DFT results

compound  symmetry  system  method  remark  result
Th3P2  I41/amd  -  r2SCAN meta-GGA  -  volume 28.6 Å³ per atom
CoTiO2(OH)3  Cm  -  r2SCAN+rVV10  -  volume 8.6 Å³ per atom
MnS3  Pnnm  -  DFT (PBE)  -  volume 16.7 Å³ per atom
NiTeCl  P42/mmc  -  r2SCAN meta-GGA  the magnetic order is undecided  largest atomic moment 0.24 μB; magnetisation 0.00 T; size of the spin polarisation at Fermi level 0.0 %; lead of parallel spins over the best other order -2 meV per magnetic atom
UPtAs  P-3m1  -  r2SCAN meta-GGA  -  largest atomic moment 2.55 μB; magnetisation 0.00 T; size of the spin polarisation at Fermi level 0.0 %; lead of parallel spins over the best other order -16 meV per magnetic atom
lanthanum tetraboride  P4/mbm  -  DFT (PBE)  -  energy of formation -0.56 eV per atom
(Cl2O)(Cl2)2·H2O  P21  -  r2SCAN+D4  -  energy of formation -0.32 eV per atom
tetragonal cupric chromite  I41/amd  start: HSE06  G0W0 from HSE06  -  band gap by G0W0 from HSE06 2.70 eV; least direct gap within one spin by G0W0 from HSE06 2.78 eV; splitting of the conduction edge between the spins by G0W0 from HSE06 1.40 eV; splitting of the valence edge between the spins by G0W0 from HSE06 1.13 eV
Sr2CoO2(CO3)  Ima2  -  r2SCAN meta-GGA  -  calculated least direct gap 1.58 eV
KCuVF7  C2/c  -  r2SCAN+U  -  largest atomic moment 0.77 μB; magnetisation 0.00 T; lead of parallel spins over the best other order -21.3 meV per magnetic atom
NaCuS  Cmcm  -  r2SCAN+rVV10  -  net moment 0.00 μB per atom
Sr2ZnSb2  Ibam  -  r2SCAN+rVV10  -  calculated least direct gap 0.62 eV